Computed values

M11 gives Ga2STe2 in Imm2 a calculated smallest direct gap of 6.702 eV.

DFT-PBEsol predicts that Cs₃Rb₂CuSb₂ in R3̄m, No. 166 has a formation energy of -0.36 eV/atom.

DFT-PBEsol predicts that NaRhS₂ in P3̄m1, No. 164 has a lowest optical phonon at the zone centre (negative if imaginary) of 123.5 cm⁻¹.

PET-OMAD-S (machine-learned potential) predicts that ordered AgHgScTe₀.₅S₂.₅ in P1, No. 1 has a shear modulus (Hill average) of 9.33 GPa, a Young's modulus (Hill average) of 26.48 GPa, a Poisson's ratio (Hill average) of 0.420, a longitudinal speed of sound in a polycrystal of 3.506 km/s, a transverse speed of sound in a polycrystal of 1.305 km/s and an elastic Debye temperature of 150.5 K.

DFT-PBEsol predicts that MgAg₂SiSe₄ in I4̄, No. 82 (using the MgAg₂SiS₄ cell parameters) (remark: without LO-TO splitting) has a highest zone-center phonon frequency of 457 cm-1.

DFT-r2SCAN predicts that CsRbKBi in F4̄3m, No. 216 has a volume of 44.6 Å³/atom.

DFT-r2SCAN predicts that CoNiW2Sb4 in P-3m1 has a density of states within about 0.2 eV of the Fermi level of 0.446 states/eV per atom.

DFT-PBEsol predicts that CaPd2Au4 in I4/mmm (remark: without LO-TO splitting) has a highest zone-center phonon frequency of 232 cm-1.